DFT results

When Ti4C3N [Pm-3m, no. 221] is calculated with PBEsol (remark: without LO-TO splitting), the top optical phonon is 603 cm⁻¹.
We ran HSE06@PBE on Mg3Cd2Zn3O8 [P3m1, no. 156] (+3% [1-100] uniaxial strain) and found that its theoretical smallest direct gap is 2.142 eV.
We ran PET-OMat-S (machine-learned potential) on ordered Sn0.5Ge0.25Si0.25 [R3m, no. 160] and found that its volume is 29.0 Å³ per atom.
When ilmenite-type MnGeO3 [R-3] (-2% uniaxial strain along [0001]) is calculated with PBEsol (remark: doubtful), the theoretical smallest direct gap is 0.959 eV.